Crystal; Symmetry; System; Theory; Remark; M_tot per cell [Bohr magnetons]; Maximum site-projected spin moment [Bohr magnetons]
monoclinic barium strontium calcium oxide (Ba2SrCaO4); P2/m; neutral missing Ca atom, cell size N_atoms = 32; DFT (r2SCAN); -; 2; 0.418
wolframite-type MgMoO4; P2/c; P substituting for O (next to 1 Mg and 2 Mo), 6.25% P; MN15-L; -; 1; 0.865
monoclinic ZnCu2SiS2Se2; C2; I substituting for S, 1/8 substitution; mTASK; -; 1; 0.291
trigonal FeCsS2O8; P-3; neutral missing S atom, cell size N_atoms = 36; r2SCAN+rVV10; not the ground state; 15; 4.089